We ran DD-r2SCANH on BaSr3Mg2As4 in Cm (+1.5% uniaxial strain along [001]) and found that its calculated band gap E_g is 2.00 eV.